Within r²SCAN+rVV10, one V atom adsorbed on O-covered TiN(111) (1 ML O at the positions of the next N plane) (remark: this method missed its lab check on metal adatoms; functionals disagree on its spin; an idealized termination) is found to have an energy of adsorption from the free atom (negative for stable adsorption) of -4.242 eV.
V substituting for Ti in amorphous Ti47N33O20 (mean over sites) was studied in PBEsol on r²SCAN geometries (remark: not checked against measurements; a learned potential made the glass; sites were chosen for an easy hop of the host's atom), where its dopant–vacancy pair binding energy, adjacent Ti vacancy, positive if attractive equals -0.14 eV, its E_m into a neighbouring V_Ti equals 1.18 eV and its E_a(vacancy hop) − E_a(Ti self-hop), from barrier difference minus vacancy binding equals 0.28 eV.
An O atom (bonded to 1 Ga and 2 Zn; 3.68 Å from the defect) at an O vacancy (charge +2; the missing O was bonded to 1 Ga and 3 Zn; nearest metals Zn at 2.0 Å, Zn at 2.4 Å, Zn at 2.6 Å, Ga at 2.6 Å and Zn at 3.0 Å) in amorphous oxide of Ga and Zn in the atomic ratio 1:5 was studied in r²SCAN (remark: not checked against measurements; a learned potential made the glass; without the cell's charged background, about 0.2 eV higher per unit of positive charge; with the core hole its sign may differ), where its O 1s BE shift (initial state only) vs. mean O BE of the defect-free film equals -0.05 eV and its initial-state ΔBE(O 1s) vs. the same atom without the defect equals 0.09 eV.
Within HSE06 on r²SCAN geometries, an O atom (bonded to 2 In and 2 Zn; 2.45 Å from the defect) at an O vacancy (charge +2; the missing O was bonded to 3 In and 1 Zn; nearest metals In at 2.3 Å, In at 2.3 Å, In at 2.4 Å, Zn at 2.8 Å and Zn at 3.3 Å) in amorphous In-Ga-Zn oxide (In:Ga:Zn = 2:1:3) (remark: such values missed their lab check; a learned potential made the glass) is found to have a ¹⁷O quadrupolar coupling constant C_Q of -3.28 MHz.
Within r²SCAN on r²SCAN+rVV10 geometries, the reaction Si-O + NH3 → Si-NH2 + H-O of one molecule with one Si-O bond in La2Si2O7 (amorphous) (mean over 2 typical bonds) (remark: barely checked against measurements; a learned potential made the glass; probably about 0.2 eV too low, to judge by coupled cluster on molecules; the search is unsure in glasses with a metal; at some sites the attacked bond doesn't fully break; a higher saddle may lie on the way; at some sites it includes a lasting rearrangement of the glass) is found to have a transition state energy E_TS (referenced to the free gas and pristine glass) of 2.42 eV.
The [1-10]-oriented step edge on the (110) face of MoSi2 (C11b structure, unreconstructed, one layer high) was studied in PBEsol (remark: the same calculation in r2SCAN+rVV10 missed its lab check; not converged with the slab's thickness or the k-mesh), where its isolated-step energy per unit length (extrapolated from terrace widths of 7.8 to 15.6 Å) equals 40.5 meV/Å.
Within r²SCAN on HSE06 geometries, Mg on Ga's site next to interstitial H in zinc-blende GaAs (F-43m) (charge -1, spin 1/2, about Cs symmetry, nucleus: Ga with 4 As at 2.41 to 2.47 Å, 4.86 Å from the atom with the most spin) (remark: this charge is never the stable one; not fully relaxed) is found to have a net spin within the atom's Voronoi cell of 0.029 electrons.
gaseous InCl(OiPr) (name: chloro(isopropoxo)indium) was studied in binary-encounter-Bethe (BEB) theory on G0W0 levels//ωB97X-D3(BJ) (remark: not checked against measurements), where its electron-impact total ionization cross section (TICS) at 70 eV equals 18.3 Å², its electron-impact total ionization cross section (TICS) at 100 eV equals 17.9 Å², its electron-impact total ionization cross section (TICS) at 200 eV equals 14.4 Å², its electron-impact total ionization cross section (TICS) at 500 eV equals 8.66 Å² and its electron-impact total ionization cross section (TICS) at 1000 eV equals 5.31 Å².